- Li2SiWO6 [R-3, rhombohedral], R-3-ordered, unlike-pair fraction 0%: vdW-DF-C09 calculated E_g 0.00 eV
- O2ClF [Cc, monoclinic]: rev-vdW-DF2 (remark: doubtful) hole effective mass (harmonic mean over directions) 4.316 mₑ